DFT results

Formula  Symmetry  Method  Conduction-band effective mass [m_0]
AgBSnO4  I-4  DFT (r2SCAN)  0.35
SrCa₂N₂  P3̄m1  PBEsol+SOC  0.25